compound & space group & case & method & remark & result \\
\hline
Zr$_8$C$_5$ & R$\bar{3}$m, no. 166 & (01$\bar{1}$2) surface plane & r2SCAN & - & surface energy γ 1.83 J/m² \\
MgCeN$_2$ & R$\bar{3}$m, no. 166 & - & r2SCAN & - & Debye velocity v$_D$ 3.50 km s⁻¹; highest acoustic velocity v$_{max}$ over all propagation directions 7.10 km s⁻¹; minimum sound velocity over all directions 2.23 km s⁻¹; acoustic impedance Z (polycrystal) 36.0 MRayl; minimum lattice thermal conductivity at 300 K (Cahill model) 1.05 W/(m·K) \\
Ti$_3$Zr$_5$Pb$_8$O$_{24}$ & Pm, no. 6 & substitutional Sb on the Ti site & the study of a defect (r²SCAN, against HSE06's band edges, with one trapped carrier's self-interaction removed) & - & mid-gap defect formation energy in the most favourable chemical-potential limit -0.28 eV \\
Pd$_6$FeTa & P4/mmm, no. 123 & (112) surface plane, slab: large & RPBE & - & RPBE-calculated oxygen adsorption energy ΔE_O* -1.00 eV; CO adsorption energy (RPBE) -0.97 eV; RPBE adsorption energy of O relative to that of CO -0.032 eV \\
Mo$_3$WSc$_{17}$O$_{36}$ & P1, no. 1 & - & HSE06 & - & calculated bandgap energy 1.96 eV \\
SnZnMgO$_4$ & P4$_3$22, no. 95 & - & r2SCAN & - & mean atomic volume 11.4 Å³ per atom \\
AlZnAsSe & R3m, no. 160 & - & HSE06+D3 & - & formation energy -0.69 eV/atom \\
BeZnGe$_2$N$_4$ & I$\bar{4}$, no. 82 & - & HSE06 with spin-orbit coupling where it matters, at 300 K & - & HSE06 density-of-states hole mass m$_{dh}$ 1.89 m₀ \\
ordered TiGe$_{0.75}$Si$_{0.25}$ & P2$_1$/m, no. 11 & (100) surface plane & r2SCAN & - & surface energy γ 1.49 J/m² \\
In$_3$Au$_2$Tb$_3$ & P$\bar{6}$2m, no. 189 & - & r2SCAN & - & incompressibility 79 GPa \\
CuBa$_2$O$_2$Br & R$\bar{3}$m, no. 166 & - & r²SCAN+rVV10 & - & formation energy -2.28 eV/atom \\
BaRhSb2 & Cmcm & face: (0 0 1) & r2SCAN & - & (001) surface energy (lowest-energy termination) 0.52 J/m² \\
CuGdO$_3$ & R$\bar{3}$c, no. 167 & - & a learned potential, harmonic, on a structure that the potential relaxed and DFT didn't & - & minimum optical mode frequency at Γ from a machine-learning force field (MLFF, imaginary modes negative) 44 1/cm; maximum phonon frequency at Γ from a machine-learned interatomic potential (no NAC) 641 1/cm; lowest phonon frequency at cell-doubling wavevectors from a machine-learning potential (negative if imaginary) 42 1/cm; largest imaginary phonon frequency from a machine-learning potential (given as negative, 0 if none) 0 1/cm; highest phonon frequency from a machine-learned interatomic potential 641 1/cm; average phonon frequency from a machine-learning interatomic potential 310 1/cm \\
SnGeO$_3$ & R$\bar{3}$, no. 148 & - & r²SCAN+rVV10 & - & incompressibility 48 GPa \\
SrCaYBiO6 & P21 & neutral Bi vacancy, Bi-rich & r2SCAN & - & formation enthalpy 9.50 eV \\
Sn$_3$Zn$_2$O$_8$ & P4$_3$32, no. 212 & - & HSE06 & - & net magnetization 0.00 μB per atom \\
ordered MgSe$_{0.75}$S$_{0.25}$ & R3m, no. 160 & substitutional P on the Se site & the study of a defect (r²SCAN+rVV10, against HSE06's band edges) & - & mid-gap defect formation energy in the most favourable chemical-potential limit 1.25 eV \\
CoTaSi & Pnma, no. 62 & - & r2SCAN & - & formation energy -0.67 eV/atom \\
Ce$_2$CaPN$_5$ & I4/mcm, no. 140 & neutral vacant Ca site, Ca-rich & r2SCAN & - & formation enthalpy 5.84 eV \\
TiSmO$_3$Cl & C2/m, no. 12 & - & HSE06 & 4f levels left out & calculated bandgap energy 5.00 eV \\
RhPtCa$_2$O$_6$ & C2/m, no. 12 & - & r2SCAN & - & formation energy -1.86 eV/atom \\
V$_5$CuO$_{12}$ & C2, no. 5 & - & r2SCAN & - & incompressibility 73 GPa \\
MnPt15Se16 & Fmm2 & - & r2SCAN & - & mean atomic volume 21.7 Å³ per atom \\
Hg4CdSe5 & I-4m2 & neutral Cd vacancy, Cd-rich & r²SCAN+rVV10 & - & formation enthalpy 2.94 eV \\